Computed values

Compound; Space group; System; Functional; Remark; Result
La2RuIr3; P6_3/mmc, No. 194; In_Ir center, 16.7% In doping; r2SCAN-L; -; density of states within about 0.4 eV of the Fermi level 0.790 states/eV per atom
Y2Cu2GeSn; P3m1, No. 156; neutral V_Cu center (7-fold site), simulation box of 24 atoms; r2SCAN+SOC; -; density of states within about 0.4 eV of the Fermi level 0.233 states/eV per atom
Sc9Ga3O2; P-3m1; neutral Sc vacancy (14-fold site), 28-atom cell; r2SCAN; -; density of states within about 0.4 eV of the Fermi level 0.820 states/eV per atom
Pd6Cu5Ge; Cmmm, No. 65; -; PBEsol; -; "density of states within about 0.4 eV of the Fermi level 0.289 states/eV per atom; shear modulus (Hill average) 45.61 GPa; Young's modulus (Hill average) 126.5 GPa; Poisson's ratio (Hill average) 0.387; longitudinal speed of sound in a polycrystal 4.774 km/s; transverse speed of sound in a polycrystal 2.052 km/s"
Ti2Si; I4/mcm, No. 140; -; r2SCAN; -; density of states within about 0.4 eV of the Fermi level 0.560 states/eV per atom
TaW3SSe7; Pm, No. 6; neutral V_Se center (site 1 of 7), simulation box of 24 atoms; HSE06; -; density of states within about 0.4 eV of the Fermi level 0.243 states/eV per atom
TaNb12Sb3; Pmmm, No. 47; neutral Sb_Nb center (site 2 of 5), simulation box of 32 atoms; r2SCAN; doubtful: the average over energy may be far from the value at the Fermi level itself, and can even change the other way; density of states within about 0.4 eV of the Fermi level 0.673 states/eV per atom
Li3SrTa4O12; Im-3, No. 204; Zn_Li center, 1/6 substitution; r2SCAN; -; density of states within about 0.4 eV of the Fermi level 0.176 states/eV per atom